Calculated properties

Calculations on Au3Ge in I4/mcm (at 9 GPa) with DFT (r2SCAN) yield a DOS near EF (about ±0.4 eV) of 0.377 states/eV per atom.
With TM, we obtain for O₇PRh₃ in R3m (remark: doubtful: the average over energy may be far from the value at the Fermi level itself, and can even change the other way) a DOS near EF (about ±0.4 eV) of 0.496 states/eV per atom.
With hybrid DFT (HSE06), we obtain for CrCo2Ni9 in P4/mmm a DOS near EF (about ±0.4 eV) of 0.351 states/eV per atom, a near-EF spin polarization of -11.69 % and a maximum spin magnetic moment on a single atom of 3.116 μB.
Calculations on CoTi₈Zn₃ in P4/mmm (+3% shear strain between [110] and [001]) with DFT-PBEsol yield a DOS near EF (about ±0.4 eV) of 0.901 states/eV per atom, a near-EF spin polarization of -0.47 %, a maximum spin magnetic moment on a single atom of 0.360 μB, an energy difference ΔE with respect to the unstrained lattice of 4.162 meV/atom and a shear stress σs of 3.013 GPa.
Calculations on MnNb2S4Se2 in P3m1 (no spin) with rev-vdW-DF2 yield a DOS near EF (about ±0.4 eV) of 0.791 states/eV per atom.
Calculations on Nb₃Si₂Sn₂Ti in P3̄m1 (P-3m1 order with 5% unlike pairs) with optB88-vdW yield a DOS near EF (about ±0.4 eV) of 0.518 states/eV per atom.
Calculations on ordered Ti₂IrSi₁.₅Ge₀.₅ in Cm with DFT (r2SCAN) yield a DOS near EF (about ±0.4 eV) of 0.486 states/eV per atom and a ΔE relative to the Amm2 configuration of -0.396 meV/atom.
Calculations on AlMo₄Nb₈Ta₃ in Pm3̄m with BEEF-vdW yield a DOS near EF (about ±0.4 eV) of 0.952 states/eV per atom.